DFT results

1. unsupported 8-cation-layer Hf₀.₅Zr₀.₅O₂ (100) slab cleaved from the tetragonal P42/nmc phase, indexing cell 3.6 × 3.6 × 5.2 Å, Hf–Zr alternating-plane order, faces terminated with 1 × (2 N in place of 3 O) each per 37 Å² cell: one-shot HSE06 on r2SCAN+rVV10 orbitals and geometries (remark: not checked against measurements; it may have no barrier to the lower form; only metastable; the k-mesh can miss a band edge) ionisation energy (face with the higher vacuum level) 6.25 eV, ionisation energy (face with the lower vacuum level) 6.03 eV, electron affinity (face with the higher vacuum level) 1.83 eV, electron affinity (face with the lower vacuum level) 1.60 eV, calculated band gap (counting any surface states) 4.42 eV
2. a free-standing (010) film of 6 cation layers cut from polar orthorhombic (Pca21) HfO2, polar axis c, 2×1 cell, bare, doped with 2 N for O and 1 O vacancy per 53 Å² cell, dopants in the second cation layer at the face with the higher vacuum level before doping: r2SCAN+rVV10 (remark: not checked against measurements; the k-mesh can miss a band edge) ionisation energy (face with the higher vacuum level before doping) 7.82 eV, ionisation energy (face with the lower vacuum level before doping) 8.14 eV, electron affinity (face with the higher vacuum level before doping) 3.89 eV, electron affinity (face with the lower vacuum level before doping) 4.20 eV, calculated band gap (counting any surface states) 3.94 eV
3. freestanding (001)-oriented rutile TiO₂ (P42/mnm) film 10 cation layers thick, 2×2 surface cell, 2 × (3 oxygen atoms replaced by 2 nitrogen atoms) on each face per 84 Å² cell: one-shot HSE06 on r2SCAN+rVV10 orbitals and geometries (remark: this method missed its lab check; the k-mesh can miss a band edge) ionisation energy (from the bulk band edge, face with the higher vacuum level) 7.00 eV, ionisation energy (from the bulk band edge, face with the lower vacuum level) 6.58 eV
4. free-standing ZrO₂ slab (parent phase: polar orthorhombic Pca21, orientation: (001), cation layers: 6), polar axis c, 1×2 cell, with 2 × (OH⁻ added on the positive face and H⁺ added on the negative face), doped with 1 N for O and 1 F for O per 53 Å² cell, dopants in the outermost cation layer at the polarization's negative face: r2SCAN+rVV10 (remark: not checked against measurements; sensitive to the arrangement of H; the k-mesh can miss a band edge) ionisation energy (polarization's positive face) 6.81 eV, ionisation energy (polarization's negative face) 6.64 eV, electron affinity (polarization's positive face) 2.77 eV, electron affinity (polarization's negative face) 2.60 eV, calculated band gap (counting any surface states) 4.04 eV